First-principles data

| Formula | System | Method | Remark | Total energy relative to the wurtzite structure [meV per formula unit] |
|---|---|---|---|---|
| lithium and gallium co-doped zinc blende ZnO, 16.7 at.% Li and 16.7 at.% Ga on the cation sublattice | fully relaxed, single Zn32Li8Ga8O48 SQS | r2SCAN+rVV10 | not checked against measurements | -1.8 |
| AlN, layered hexagonal, buckling suppressed by constraint, cation-site dopants Sr (8.33%) and Hf (8.33%) | fully relaxed, single Al40Sr4Hf4N48 SQS | LDA | not checked against measurements | 217.1 |
| zinc blende Al0.67Sc0.33N with As on 8.33% of the anion sites | stress-free, one quasi-random Al32Sc16N44As4 cell | r2SCAN+rVV10 | not checked against measurements | 104.7 |
| layered hexagonal (held flat) AlN with Ga on 16.7% of the cation sites and Y on 16.7% of the cation sites | stress-free, one quasi-random Al32Ga8Y8N48 cell | PBEsol | not checked against measurements | 220.0 |
| layered hexagonal (held flat) ZnO with Se on 4.17% of the anion sites | stress-free, Zn48O46Se2 cell | LDA | not checked against measurements | 158.6 |
| B3-type AlN with Y at 16.7% cation-site occupancy | fully relaxed, single Al40Y8N48 SQS | HSE06 on r2SCAN+rVV10 geometries | not checked against measurements | 47.7 |
| ZnO with 2.08% cation-site Ge doping compensated by 2.08% cation-site vacancies in the layered-hexagonal (h-BN-type) phase, layers held planar | fully relaxed, single Zn46GeO48 SQS | PBEsol | not checked against measurements | 105.2 |
| sodium and indium co-doped zinc blende ZnO, 8.33 at.% Na and 8.33 at.% In on the cation sublattice | fully relaxed, single Zn40Na4In4O48 SQS | LDA | not checked against measurements | 10.9 |
| layered hexagonal (held flat) Zn0.67Mg0.33O with In on 4.17% of the cation sites and compensating vacancies on 2.08% of the cation sites | stress-free, one quasi-random Zn29Mg16In2O48 cell | LDA | not checked against measurements | 23.0 |
| Na/Ga co-doped rocksalt ZnO with 4.17% Na and 4.17% Ga on the cation sites | fully relaxed, single Zn44Na2Ga2O48 SQS | r2SCAN+rVV10 | this method missed its lab check | 121.5 |
| zinc blende AlN with Sr on 12.5% of the cation sites and Ti on 12.5% of the cation sites | stress-free, one quasi-random Al36Sr6Ti6N48 cell | LDA | not checked against measurements | 59.4 |
| ZnO, layered hexagonal, buckling suppressed by constraint, cation-site dopants Li (8.33%) and Y (8.33%) | fully relaxed, single Zn40Li4Y4O48 SQS | HSE06 on r2SCAN+rVV10 geometries | not checked against measurements | 78.1 |